{"compound": "PtCu₃", "space_group": "Pm3̄m, #221", "system": "Zn_{Pt}, 1 in 8", "method": "r²SCAN", "average DOS within approximately ±0.4 eV of the Fermi level [states/eV per atom]": 0.316}
{"compound": "TiMoS₂Se₂", "space_group": "P6̄m2, #187", "system": "neutral Vac_{Se}, 24-atom cell", "method": "r2SCAN+D3(BJ)", "remark": "doubtful", "average DOS within approximately ±0.4 eV of the Fermi level [states/eV per atom]": 0.359}
{"compound": "TiMoS₂Te₂", "space_group": "P3m1, #156", "system": "Sc_{Ti}, 1 in 4", "method": "r²SCAN", "average DOS within approximately ±0.4 eV of the Fermi level [states/eV per atom]": 0.311}
{"compound": "Ti₂HfCN₂", "space_group": "P3m1, #156", "system": "under +2.4% of biaxial strain in the (0001) plane", "method": "GGA-PBE", "average DOS within approximately ±0.4 eV of the Fermi level [states/eV per atom]": 0.340}
{"compound": "rock-salt ZrN", "system": "Hf_{Zr}, 1 in 16", "method": "vdW-DF-C09", "average DOS within approximately ±0.4 eV of the Fermi level [states/eV per atom]": 0.314}
{"compound": "zinc-blende Sn₀.₅Ge₀.₅", "method": "PW91", "average DOS within approximately ±0.4 eV of the Fermi level [states/eV per atom]": 0.074}
{"compound": "Sr₂CuO₃", "space_group": "Immm, #71", "system": "neutral Vac_{Sr}, 30-atom cell", "method": "GGA-PBE", "average DOS within approximately ±0.4 eV of the Fermi level [states/eV per atom]": 0.172}
{"compound": "ordered Zr₀.₅Ti₀.₅Si₂", "space_group": "F222, #22", "method": "GGA-PBEsol", "average DOS within approximately ±0.4 eV of the Fermi level [states/eV per atom]": 0.349}
{"compound": "MnP-type PtSi", "system": "neutral Vac_{Pt}, under -2% of biaxial strain in the (001) plane, 32-atom cell", "method": "r²SCAN", "average DOS within approximately ±0.4 eV of the Fermi level [states/eV per atom]": 0.234}
{"compound": "In₂Bi", "space_group": "P6₃/mmc, #194", "method": "GGA-PBE", "average DOS within approximately ±0.4 eV of the Fermi level [states/eV per atom]": 0.428}
{"compound": "WNbO₄", "space_group": "P4̄2₁m, #113", "method": "GGA-PBE", "average DOS within approximately ±0.4 eV of the Fermi level [states/eV per atom]": 0.386}
{"compound": "TaMoS₄", "space_group": "P6̄m2, #187", "system": "P_{S} (next to 3 Mo), 1 in 16", "method": "PBE+D3(BJ)", "remark": "doubtful", "average DOS within approximately ±0.4 eV of the Fermi level [states/eV per atom]": 0.440}
{"compound": "TaNbAsP", "space_group": "Imm2, #44", "system": "Ge_{As}, 1 in 9", "method": "r²SCAN", "average DOS within approximately ±0.4 eV of the Fermi level [states/eV per atom]": 0.232}
{"compound": "MnFe₃Ni₁₂", "space_group": "P4/mmm, #123", "system": "Co_{Ni} (site 2 of 5), 8.33% Co", "method": "GGA-PBEsol", "average DOS within approximately ±0.4 eV of the Fermi level [states/eV per atom]": 0.909, "spin polarisation in the vicinity of the Fermi level [%]": -33.46, "net μ_spin per cell [μ_B]": 19.52, "largest local magnetic moment (spin contribution) [μ_B]": 2.860}
{"compound": "Tl2WCl6", "space_group": "Fm-3m", "system": "neutral H interstitial, 36-atom cell", "method": "GGA-PBE", "remark": "doubtful", "average DOS within approximately ±0.4 eV of the Fermi level [states/eV per atom]": 0.813}
{"compound": "LaCoSi", "space_group": "P4/nmm, #129", "method": "r²SCAN", "average DOS within approximately ±0.4 eV of the Fermi level [states/eV per atom]": 0.507, "spin polarisation in the vicinity of the Fermi level [%]": 28.17, "largest local magnetic moment (spin contribution) [μ_B]": 0.541}
{"compound": "Ta₂NbN₃", "space_group": "P3, #143", "system": "Sb_{Ta} (site 4 of 4), 25% Sb", "method": "optB88-vdW", "average DOS within approximately ±0.4 eV of the Fermi level [states/eV per atom]": 0.288}
{"compound": "ordered Zr₀.₄Ti₀.₆N", "space_group": "C2/m, #12", "system": "neutral Ti_{Zr}, 30-atom cell", "method": "r2SCAN+rVV10", "average DOS within approximately ±0.4 eV of the Fermi level [states/eV per atom]": 0.407}
{"compound": "HfTa₂Si₆", "space_group": "C222, #21", "method": "r²SCAN", "average DOS within approximately ±0.4 eV of the Fermi level [states/eV per atom]": 0.216}
{"compound": "Sc₂PCl₃", "space_group": "P4/mmm, #123", "method": "AM05", "remark": "doubtful", "average DOS within approximately ±0.4 eV of the Fermi level [states/eV per atom]": 0.292}
{"compound": "In2GaSeS3", "space_group": "P3m1", "system": "Cd substituting for In (6-fold site), 1 in 8", "method": "r2SCAN+D3(BJ)", "average DOS within approximately ±0.4 eV of the Fermi level [states/eV per atom]": 0.318}
{"compound": "MnCoFeNi5", "space_group": "P4/mmm", "method": "revPBE", "average DOS within approximately ±0.4 eV of the Fermi level [states/eV per atom]": 1.218, "spin polarisation in the vicinity of the Fermi level [%]": -44.63, "largest local magnetic moment (spin contribution) [μ_B]": 2.987}
{"compound": "Mn₃Co₃Sn₂", "space_group": "Amm2, #38", "method": "GGA-PBE", "average DOS within approximately ±0.4 eV of the Fermi level [states/eV per atom]": 1.097, "spin polarisation in the vicinity of the Fermi level [%]": -30.62, "largest local magnetic moment (spin contribution) [μ_B]": 2.485}
{"compound": "SrCo₂P₂", "space_group": "I4/mmm, #139", "system": "neutral P_{Co}, 25-atom cell", "method": "GGA-PBEsol", "average DOS within approximately ±0.4 eV of the Fermi level [states/eV per atom]": 0.643}
{"compound": "ordered TiSi₀.₇₅Ge₀.₂₅", "space_group": "P2/m, #10", "system": "neutral Ge_{Si} (site 3 of 3), 32-atom cell", "method": "GGA-PBEsol", "average DOS within approximately ±0.4 eV of the Fermi level [states/eV per atom]": 0.579}
{"compound": "TaWS3Se", "space_group": "P3m1", "method": "PBE+D3(BJ)", "remark": "doubtful", "average DOS within approximately ±0.4 eV of the Fermi level [states/eV per atom]": 0.339}
{"compound": "YScCo₄B₄", "space_group": "P4/mmm, #123", "method": "r²SCAN", "average DOS within approximately ±0.4 eV of the Fermi level [states/eV per atom]": 0.388}
{"compound": "1T-PtSe₂", "system": "P_{Se}, 1 in 18", "method": "rev-vdW-DF2", "remark": "doubtful", "average DOS within approximately ±0.4 eV of the Fermi level [states/eV per atom]": 0.244}
{"compound": "NbSiC₂", "space_group": "Pm, #6", "method": "GGA-PBEsol", "average DOS within approximately ±0.4 eV of the Fermi level [states/eV per atom]": 0.313}
{"compound": "InAlCTe", "space_group": "R3m, #160", "method": "r²SCAN", "average DOS within approximately ±0.4 eV of the Fermi level [states/eV per atom]": 0.289}
{"compound": "Be₆MnFeCo₂Zn₆", "space_group": "I4̄2m, #121", "method": "LDA", "average DOS within approximately ±0.4 eV of the Fermi level [states/eV per atom]": 0.518, "spin polarisation in the vicinity of the Fermi level [%]": -3.17, "largest local magnetic moment (spin contribution) [μ_B]": 1.703, "excess enthalpy over a mechanical mixture of P4̄m2 Be₃MnCoZn₃ and P4̄m2 Be₃FeCoZn₃ [meV per atom]": -0.817}
{"compound": "MnP-type NiSi", "space_group": "Pnma, #62", "system": "Ge_{Si}, 1 in 16", "method": "GGA-PBEsol", "average DOS within approximately ±0.4 eV of the Fermi level [states/eV per atom]": 0.269}